First-principles data

With PBEsol, we obtain for Al10InYN12 [P-1] (remark: doubtful: it includes the strain energy of another functional's geometry) a mixing energy relative to YAl5N6 and InAl5N6 in the C2/m structure of -5.441 meV/atom.